| Formula | Symmetry | System | Theory | Remark | Result |
|---|---|---|---|---|---|
| Ca-Hf co-doped wurtzite GaN with 16.7% Ca and 16.7% Hf on the cation sites | - | stress-free, one quasi-random Ga32Ca8Hf8N48 cell | r2SCAN+rVV10 | not checked against measurements | lattice constant a 3.348 Å; unit-cell edge c 5.286 Å |
| gaseous Ir(PF3)3 | - | name: tris(trifluorophosphine)iridium | binary-encounter-Bethe (BEB) theory on Hartree-Fock orbitals with an ωB97M-V threshold | not checked against measurements; Hartree-Fock's electronic state may differ from DFT's | total electron-impact ionization cross section Q_ion(70 eV) 18.6 Å²; total electron-impact ionization cross section Q_ion(100 eV) 19.7 Å²; total electron-impact ionization cross section Q_ion(200 eV) 17.8 Å²; total electron-impact ionization cross section Q_ion(500 eV) 11.6 Å²; total electron-impact ionization cross section Q_ion(1000 eV) 7.35 Å² |
| gallium mononitride (GaN) | - | interstitial nitrogen (N_i), charge +2, spin 1/2, about C1 symmetry, nucleus: N with 1 N at 1.18 Å and 2 Ga at 2.12 to 2.17 Å, part of the defect and with the most spin | HSE06 hybrid DFT | - | ¹⁴N isotropic hyperfine coupling constant 18.4 MHz; b(¹⁴N) in A∥ = a + 2b 31.7 MHz; quadrupolar coupling constant CQ for nitrogen-14 4.66 MHz; quadrupole asymmetry parameter 0.09; net unpaired spin inside the atomic Voronoi polyhedron 0.565 electrons; s-orbital spin population in the atom's PAW sphere 0.013 electrons |
| clean (100)-oriented TiN surface | - | N atom (bonded to H and 2 C) of intact adsorbed imidazole, coverage 0.86 per nm² | RPBE ΔSCF on r2SCAN+rVV10 geometries | not checked against measurements; the hole is probably overscreened in this small cell; a charge-transfer final state, so the main line may lie higher | core-level N 1s binding-energy shift (relative to N bonded to H and 2 C in gaseous imidazole, after adding the adsorbate-free surface's work function) -2.28 eV |
| bcc Mo(110) / MnP-type PtSi(010) junction | - | listed from the bottom up, matched at 14:3 surface cells, strained by up to 2.1%, each crystal's close-packed rows turned from the last one's by 6° | r2SCAN meta-GGA | an idealized interface | interface plane spacing, Mo (lower) / PtSi (upper) 2.20 Å; shortest interfacial Mo–Si bond length, lower Mo to upper PtSi 2.46 Å; shortest interfacial Mo–Pt bond length, lower Mo to upper PtSi 2.65 Å |
| Ru self-diffusion along the Σ7 (21-30)[0001] symmetric tilt grain boundary in hcp Ru | - | - | DFT (PBEsol) | the same calculation in r2SCAN missed its lab check | v_Ru migration energy, [0001] direction 1.23 eV; v_Ru migration energy, [4-510] direction 2.10 eV; activation energy for Ru self-interstitial migration along [0001] 0.83 eV |
| clean Mo(110) | - | reaction [C4H7O]* + Mo(NtBu)2(NMe2)2 → NMe2* + [C4H7O]Mo(NtBu)2(NMe2)* (Mo(NtBu)2(NMe2)2 = bis(tert-butylimido)bis(dimethylamido)molybdenum) at a full inhibitor layer of butanal (bound by butanal → C4H7O* + ½ H2; 5.9 per nm²), 1.54 nm² cell, gas at 10 Pa | transition-state theory on optB88-vdW//r2SCAN+rVV10 | not checked against measurements; a structure isn't fully relaxed; from a constrained structure, not a true saddle; the final products' energy is unknown; with estimated vibrations | log10 of the net rate per site in s⁻¹ at 150 °C, ignoring competing reactions -65.0; log10 of the net rate per site in s⁻¹ at 250 °C, ignoring competing reactions -53.8; log10 of the net rate per site in s⁻¹ at 350 °C, ignoring competing reactions -46.2 |
| ruthenium monoaluminide (RuAl) | No. 221 | suspended (100)-oriented film, 1.04 nm in thickness,, 7 atomic layers, both faces Al-terminated, with 5.6 F atoms/nm² adsorbed in an ordered layer on the top face | RPBE on rescaled r2SCAN geometries | - | N(EF) per atom of the conductor 0.692 states/(eV atom) |
| low-density a-InGaZnO4 (ρ = 5.24 g/cm³) | - | O atom (bonded to 2 In, 1 Ga and 1 Zn at 1.90 to 2.12 Å), defect-free, quenched sample 1 | LAK on r2SCAN geometries | such values missed their lab check; a learned potential made the glass | nuclear quadrupole coupling constant C_Q of ¹⁷O -2.76 MHz |
| chlorine-modified silicon (100) (starting surface: clean, p(2×2) asymmetric dimers, amount added: 3.4 atoms/nm²) | - | recoil ejection of SiCl from the surface, kick along the outward normal to the group SiCl as a whole, which has 3 Si-Si bonds to the surface and whose Si lies 1.94 Å below the highest atom, 1.18 nm² cell at 0 K | r2SCAN+rVV10 on r2SCAN geometries | the same calculation in r2SCAN missed its lab check on differences between elements' cohesive energies | energy required to fully detach neutral SiCl without re-optimisation of either fragment 6.28 eV |
| [Co(OH)2(H2O)4]⁺ cation in water | - | octahedral, singlet | ωB97M-V/SMD//B3LYP-D4 with 12 explicit outer waters | - | mean total intrinsic atomic orbital (IAO) charge of the outer-shell waters 0.24 e |
| indium monophosphide (InP) | - | magnesium at an interstitial site (Mg_i), charge +2, no free-carrier scattering, 1e20 defects/cm³ | HSE06 (partly with r2SCAN force constants) + T-matrix and Boltzmann transport | the same calculation in r2SCAN missed its lab check on dopants that give free carriers; the defect's scattering is probably a little low | drop in κ_lat at T = 300 K 53 %; additional thermal resistivity at 300 K 16 m K/kW |
| zirconium boride (ZrB2) | No. 191 | bound H–vacancy pair, with the vacancy on the B site,, H next to 1 B | r2SCAN meta-GGA | not checked against measurements | binding energy Eb between the vacancy and the H interstitial (zero-point vibrations omitted, positive if binding is favourable) 1.88 eV; Eb of interstitial H to the vacancy (with ZPE, Eb > 0 for attraction) 1.96 eV |
| gas-phase dissociation MgH(OEt) → MgH + OEt | - | - | r2SCAN-D4//ωB97X-D3(BJ) | not checked against measurements; a structure keeps a stray imaginary mode | bond dissociation energy (BDE) at 0 K 3.85 eV |
| single antimony adatom on suspended monolayer PtS2 (1T polytype) without defects | - | - | RPBE on r2SCAN+rVV10 geometries | not checked against measurements | Eb for penetration through the sheet, from the landing site 2.84 eV |
| Ge(100)-(2×1), with one F on each dimer atom | - | etch step (*Ge)2(*GeF)GeF + HF(g) → (*Ge)2GeF2 + *GeHF (HF breaking the Ge-Ge dimer bond), 1.28 nm² cell | r2SCAN+rVV10 | - | final-state length of the newly formed Ge–F bond 1.77 Å; final-state length of the newly formed Ge–H bond 1.52 Å |
| ZrO2 + 37.5 at.% Ti (cation basis), orthorhombic Pbca, antipolar | - | stress-free, one quasi-random Zr20Ti12O64 cell | DFT (PBEsol) | not checked against measurements | shortest axis of the pseudocubic unit cell 4.892 Å; intermediate pseudocubic lattice parameter 4.969 Å; maximum pseudocubic lattice parameter 5.140 Å |
| Mo(NH)(CO)4(ads) on β-Mo2N(001) (Mo/N-term.) | - | - | r2SCAN+rVV10//rev-vdW-DF2 | the same calculation in rev-vdW-DF2 missed its lab check; some starts fell apart, so it may be short-lived | formation energy relative to Mo(s), CH4(g), H2O(g), NH3(g) and H2(g) 4.84 eV |
| cubic zinc-blende GaN with 50% of the cations substituted by Er | - | stress-free, one quasi-random Ga24Er24N48 cell | HSE06 on r2SCAN+rVV10 geometries | this method missed its lab check; 4f levels left out | computed energy gap (counting any defect levels) 2.84 eV |
| BaTiO3(001) thin-film capacitor (polar tetragonal P4mm phase) with TiC(001) electrodes at zero bias (short circuit) | - | 17 cation planes thick, ending in TiO2, rock-salt TiC strained to fit the film, abrupt single-domain model | RPBE on r2SCAN+rVV10 geometries | the same calculation in r2SCAN+rVV10 missed its lab check; the electrode is strained by up to 8.2%; carriers spilled into the film in r2SCAN+rVV10, so barriers and fields reflect a pinned band edge, not the interface; includes any change in the interface's bonding | n-type SBH difference between polarization states (away from minus toward the electrode) 0.74 eV |
| a-TiO2 with a surface OH coverage of 4.1 per nm² | - | reaction [C4H9S]* + TiCl4 → Cl* + [C4H9S]TiCl3 at a full inhibitor layer of butanethiol (bound by BuSH + OH* → C4H9S* + H2O; 2.7 per nm²), 1.46 nm² cell, gas at 10 Pa | transition-state theory on r2SCAN+rVV10 | not checked against measurements; in the adsorbed product the ligand only bridges to the surface; no saddle was found; one patch of a glass that a learned potential made; the products lie above the transition state; with estimated vibrations | log10 of the net rate per site in s⁻¹ at 150 °C, ignoring competing reactions -2.8; log10 of the net rate per site in s⁻¹ at 250 °C, ignoring competing reactions 1.4; log10 of the net rate per site in s⁻¹ at 350 °C, ignoring competing reactions 3.8 |
| gaseous SiMe3(CH2tBu)⁺ | - | doublet, cation of: trimethyl(neopentyl)silane | ωB97X-D3(BJ) | - | zero-point vibrational energy 7.092 eV |
| reaction Ti(CH2)* → Ti* + CH2* on Si-terminated C54-TiSi2(111) | - | - | r2SCAN+rVV10//rev-vdW-DF2 | this method puts whole depositions too far uphill | reaction energy with each species adsorbed separately 0.22 eV |
| gas-phase ion-pair formation e⁻ + Ge(iPr)Cl3 → GeCl3⁻ + iPr⁺ + e⁻ | - | - | r2SCAN-D4//ωB97X-D3(BJ) | not checked against measurements | minimum energy thermochemically required for the reaction at 0 K 6.53 eV |